HgKCl<sub>3</sub> in #221, at 2 GPa
functional: DFT (LDA)
density of states within about 0.2 eV of the Fermi level: 0.082 states/eV per atom

AlCu<sub>2</sub>Ag in #216
functional: LDA (VWN)
density of states within about 0.2 eV of the Fermi level: 0.272 states/eV per atom
mean Fermi velocity: 12.40 10⁵ m/s